- 1T-TiTe2 (P-3m1): r2SCAN shear modulus 15 GPa, Young's modulus 36 GPa
- AuCuBaO4 (C2/m): r2SCAN shear modulus 29 GPa, Young's modulus 76 GPa
- Au: r2SCAN shear modulus 19 GPa, Young's modulus 53 GPa; vs expt.: shear modulus = 27 GPa (polycrystal, pure, annealed), Young's modulus = 79 GPa (fcc)
- InSiPSe (P63mc): r2SCAN+rVV10 shear modulus 20 GPa, Young's modulus 51 GPa
- Al12Ta5Ti3Hf8 (P6mm): r2SCAN shear modulus 105 GPa, Young's modulus 253 GPa
- Ga4K4Ge12Si7 (P-43n): r2SCAN shear modulus 47 GPa, Young's modulus 114 GPa
- Ca3As2F4 (Pmm2): r2SCAN shear modulus 37 GPa, Young's modulus 94 GPa
- Sc2CS (R-3m): r2SCAN shear modulus 98 GPa, Young's modulus 236 GPa
- cubic MoBaO3: r2SCAN shear modulus 96 GPa, Young's modulus 245 GPa; vs expt.: shear modulus = 94 GPa (cubic perovskite)
- Sn3In14Mg3Y4N24 (Cm): r2SCAN shear modulus 60 GPa, Young's modulus 158 GPa
- ilmenite-type VCuO3 (R-3): r2SCAN+U shear modulus 31 GPa, Young's modulus 86 GPa
- Cs4BaSr3Sb3AsO12 (R3): r2SCAN shear modulus 10 GPa, Young's modulus 27 GPa